Within transition-state theory on optB88-vdW//r2SCAN+rVV10, the reaction [C2H3O2]* + WCl5 → Cl* + [C2H3O2]WCl4* at a full inhibitor layer of acetic acid (bound by AcOH → C2H3O2* + ½ H2; 7.4 per nm²), less one molecule per cell, on bare W(110) (1.48 nm² cell, gas at 10 Pa) (remark: not checked against measurements; a structure isn't fully relaxed; an upper limit; each molecule is taken to wait as the bound ion; from a constrained structure, not a true saddle; the true top may be higher; with estimated vibrations) is found to have a log10 of the reaction probability per collision (400 °C) of -11.6.